Simulation summary

orthorhombic La2CuBiS5 (Ima2) by HSE06 -> crystallographic density Dx 6.017 g cm⁻³, average nearest-neighbor distance 2.511 Å, lattice parameter along the a axis 13.33 Å, lattice parameter b 7.625 Å, c lattice constant 7.719 Å, mean bond length between the Bi site and its 4 nearest neighbours 2.669 Å
monoclinic Sr5MgSe4S2 (C2/m) by r²SCAN -> crystallographic density Dx 4.139 g cm⁻³, average nearest-neighbor distance 2.938 Å, lattice parameter along the a axis 7.480 Å, lattice parameter b 12.88 Å, c lattice constant 7.474 Å, cell angle beta (conventional cell) 110.2 deg